Calculated properties

Q: What does HLE17 give for CuO₃Si (space group R3̄)?
A: The average DOS within approximately ±0.2 eV of the Fermi level is 0.545 states/eV per atom, the spin polarisation in the vicinity of the Fermi level is -100 % and the max. atomic spin moment m_s is 0.562 μB.

Q: What does TM give for Co₂ZnZr (space group I4/mmm) (keeping the VCo₂Zn lattice)?
A: The average DOS within approximately ±0.2 eV of the Fermi level is 0.238 states/eV per atom, the avg. Fermi velocity v_F is 3.931 10⁵ m/s and the max. atomic spin moment m_s is 0.000 μB.

Task: estimate the SCAN result for La₃MgO (space group Pm3̄m) (remark: doubtful).
Answer: average DOS within approximately ±0.2 eV of the Fermi level 0.645 states/eV per atom

Task: estimate the LDA result for AlZn₃ (space group R3̄m) ((0001) plane strained biaxially by -1.5%).
Answer: average DOS within approximately ±0.2 eV of the Fermi level 0.296 states/eV per atom

Q: What does vdW-DF2 give for MgRu₂Sc₃ (space group P4/mmm)?
A: The average DOS within approximately ±0.2 eV of the Fermi level is 0.686 states/eV per atom.

Q: What does TM give for BaWAs3 (space group C2/m) (at 3 GPa)?
A: The average DOS within approximately ±0.2 eV of the Fermi level is 0.352 states/eV per atom.

Task: estimate the PBEsol result for Zr3Ti3Al2Si (space group P-62m).
Answer: average DOS within approximately ±0.2 eV of the Fermi level 1.230 states/eV per atom, isotropic shear modulus μ (Hill approximation) 53.23 GPa, aggregate Young's modulus Y (VRH) 139.5 GPa, elastic stiffness coefficient c11 205.2 GPa, elastic stiffness coefficient c12 62.70 GPa and elastic stiffness coefficient c13 109.8 GPa

Task: estimate the r2SCAN result for AuPSr (space group P6̄m2).
Answer: average DOS within approximately ±0.2 eV of the Fermi level 0.236 states/eV per atom, avg. Fermi velocity v_F 3.951 10⁵ m/s, isotropic shear modulus μ (Hill approximation) 39.44 GPa, aggregate Young's modulus Y (VRH) 99.98 GPa, elastic stiffness coefficient c11 153.1 GPa and elastic stiffness coefficient c12 63.33 GPa